Computed values

Ta3Nb4(110) slab (space group I4/mmm, tetragonal), 7.0 Å thick film | r2SCAN+SOC | work function 4.7 eV
Ca2IrPdZn(100) slab (space group Imm2, orthorhombic), 4.2 Å thick film | r2SCAN-L | work function 3.2 eV
Zr2NbPd(110) slab (space group P4/mmm, tetragonal), 4.7 Å thick film | HSE06 | work function 3.8 eV
WRhPt(110) slab (space group I4mm, tetragonal), 9.7 Å thick film | PBEsol | work function 5.0 eV
BaYCo4P4(101) slab (space group P4/mmm, tetragonal), 7.0 Å thick film | HISS | work function 4.4 eV
SrCa2Mg2Ga2 (space group R-3m), (11-20) surface, 7.3 Å film | r2SCAN | work function 3.2 eV
HfNb2VC4(100) slab (space group I4/mmm, tetragonal), 11.1 Å thick film | rev-vdW-DF2 | work function 4.1 eV
Ca3Mg2Ga (space group Cmmm), (010) surface, 16.1 Å film | PBEsol | work function 3.0 eV
Ti7Mn2(110) slab (space group C2/m, monoclinic), 11.5 Å thick film | PBEsol | work function 3.6 eV
BaY4In5(110) slab (space group P4/mmm, tetragonal), 5.3 Å thick film | r2SCAN+SOC | work function 3.3 eV
MgTi2Mo (space group P4/mmm), (110) surface, 4.5 Å film | r2SCAN | work function 4.1 eV
Ba3Pd2Ge4, slab model of the (110) surface, thickness: approx. 8 Å, indexing: ordered cell, substitution: Pt for outermost Pd | rev-vdW-DF2 | work function 3.4 eV
PdZnIn4(101) slab (space group P4/mmm, tetragonal), 14.8 Å thick film | HSE06 | work function 4.0 eV
TiMoSi(001) slab (space group Pnma, orthorhombic), 8.0 Å thick film | HISS | work function 4.5 eV
La6AlTe2 (space group P-62m), (10-10) surface, 22.4 Å film | HSE06 | work function 3.0 eV
Pd6NiAl2, slab model of the (001) surface, ~12 Å slab cut parallel to {110} of the tetragonal parent structure, with In occupying the outermost Al sites | r2SCAN | work function 4.6 eV
PdFeOTe(101) slab (space group P4/nmm, tetragonal), 7.0 Å thick film | HISS (remark: doubtful: this k-mesh is coarse for a metal) | work function 4.8 eV
Sc2FePt, slab model of the (110) surface, ca. 11 Å thick, outermost iron exchanged for copper | HSE06 | work function 3.9 eV
Fe10Si, slab model of the (100) surface, ca. 10 Å thick, outermost iron exchanged for ruthenium | BLYP | work function 4.0 eV
BaPt4Si4, slab model of the (100) surface, thickness: approx. 13 Å, indexing: ordered cell | LDA | work function 4.2 eV
PtAl3(110) slab (space group Pnma, orthorhombic), 7.6 Å thick film | v2-sregTM | work function 4.3 eV
W5As4, (110) film, about 14 Å thick | r2SCAN | work function 4.1 eV
AgInSn3(001) slab (space group C2/m, monoclinic), 5.8 Å thick film | HISS (remark: doubtful) | work function 4.4 eV
AuAgSn2(010) slab (space group P21/m, monoclinic), 6.5 Å thick film | WC (remark: doubtful: the k-mesh, or the interpolation on it, may be too coarse) | work function 4.3 eV
La2Pt2In(100) slab (space group P4/mbm, tetragonal), 11.8 Å thick film | HSE06 | work function 2.6 eV
Zr5TaZn4 (space group P4/mmm), (110) surface, 9.4 Å film | HSE06 | work function 4.0 eV
SrRhGa3(100) slab (space group I4mm, tetragonal), 6.5 Å thick film | rev-vdW-DF2 | work function 3.8 eV
Ti2PdN(11-20) slab (space group P63/mmc, hexagonal), 7.4 Å thick film | r2SCAN+D3(BJ)-ATM | work function 3.5 eV
Ti2MoPd (space group Fm-3m), (110) surface, 8.8 Å film | r2SCAN+SOC | work function 4.5 eV
Pd5Au4Ag2(010) slab (space group P-1, triclinic), 4.8 Å thick film | PBEsol | work function 5.2 eV
Zr4InSiC2(11-20) slab (space group P-6m2, hexagonal), 6.6 Å thick film | PBEsol | work function 3.0 eV
HfTaSi, slab model of the (100) surface, thickness: approx. 11 Å, indexing: ordered cell, substitution: Mo for outermost Ta | PBEsol | work function 4.2 eV